First-principles data

[HSE06 with spin-orbit coupling] SrInI2F (space group P4/nmm): theoretical band gap = 2.18 eV